Calculated properties

Crystal	Space group	System	Method	Formation energy E_f [eV]
Ta3Mo	I4/mmm	neutral Ta vacancy (site 3 of 3), 32-atom cell, Mo-rich	PET-OMat-S (machine-learned potential)	2.45
SrRhGe3	I4mm	neutral germanium vacancy defect (4-fold site), supercell size: 25 atoms, reference: pure elements	r2SCAN	1.60